Computed values

formula & symmetry & method & shear modulus G [GPa] & Young's modulus E [GPa] & ν & volumetric mass density [g cm⁻³] & bulk modulus under hydrostatic loading [GPa] & Ranganathan–Ostoja-Starzewski anisotropy index \\
\hline
La2Si3O9 & C2/m & r2SCAN & 83.5 & 215 & 0.29 & 5.35 & 162 & 0.39 \\
C₆H₈BaO₁₀S₂ & P-1, #2 & r²SCAN+rVV10 & 13.3 & 35.6 & 0.34 & 2.57 & 35.1 & 1.7 \\
Ba2MgAg2 & C2/m & r2SCAN & 9.8 & 26.0 & 0.32 & 5.10 & 23.0 & 1.3 \\
Sc₅SbAs₄ & I4/m, #87 & r2SCAN & 54.9 & 136 & 0.24 & 4.99 & 86.3 & 0.47 \\